Simulation summary

Calculations on In2CuCl4 [No. 12] with rVV10 yield an E_f of -0.91 eV/atom.
Calculations on LiTlO2 [P3m1] with DFT (r2SCAN) yield an E_f of -1.29 eV/atom.
With DFT (PBEsol), we obtain for CaCsSbCl6 [No. 149] an E_f of -1.72 eV/atom.
Calculations on Mg2Sr3BaSb3As [No. 8] with DFT (PBEsol) yield an E_f of -0.96 eV/atom.
Calculations on Ta2Nb3V [R-3m] with DFT (r2SCAN) yield an E_f of 0.07 eV/atom.
With DFT (r2SCAN), we obtain for AgNi2Ge [No. 123] an E_f of 0.09 eV/atom.
Calculations on HfTaNbAu [I4/mmm] with hybrid DFT (HSE06) yield an E_f of -0.17 eV/atom.
With DFT-LDA, we obtain for CsNa2LaCl6 [R3] an E_f of -2.23 eV/atom.
Calculations on SnPb7S8 [No. 123] with DFT (r2SCAN) yield an E_f of -0.65 eV/atom.
With hybrid DFT (HSE06), we obtain for Ga2Pd2SrBa [No. 164] an E_f of -0.68 eV/atom.
Calculations on CdHe2TiF6 [No. 225] with hybrid DFT (HSE06) yield an E_f of -2.52 eV/atom.
Calculations on strontium hexafluorozirconate [No. 225] with DFT (PBEsol) yield an E_f of -3.85 eV/atom.